DFT results

The neutral carbon vacancy (V_C) (next to 1 Mo and 3 Si) in C4 Hf1 Mo1 Si2 in P3m1 (32-atom simulation cell) was studied in r2SCAN, where its mean outward displacement of first-shell atoms from the defect site equals -0.164 Å and its largest displacement magnitude among host-lattice atoms equals 0.505 Å.

Hg1 Pt2 Si4 Zn1 in P-3m1 was studied in LDA (remark: doubtful: the cell and its end members may not have kept one structure), where its PtZnSi2–PtHgSi2 mixing energy (P-3m1 endmembers as reference) equals -4.563 meV atom⁻¹.